{"compound": "HCl* → Cl* + H* bond scission on Si-terminated NiSi2 (111) pre-covered with 5.2 Cl nm⁻²", "system": "1.15 nm² of surface per periodic cell", "method": "harmonic transition-state theory on r²SCAN+rVV10//rev-vdW-DF2", "remark": "the same calculation in rev-vdW-DF2 missed its lab check on clean surfaces' barriers; any barrier to entering the layer is left out", "log10 of the reactive sticking probability at 300 °C, assuming no blocking by the layer": -2.0}
{"compound": "the reaction CH3CH2OH* → CH2CH2OH* + H* on Rh(111) precovered with 2.5 Me-amd per nm²", "system": "1.57 nm² cell, Me-amd: N,N'-dimethylacetamidinate", "method": "harmonic transition-state theory on rev-vdW-DF2", "remark": "this method missed its lab check on clean surfaces' barriers; any barrier to entering the layer is left out", "log10 of the reactive sticking probability at 300 °C, assuming no blocking by the layer": -3.6}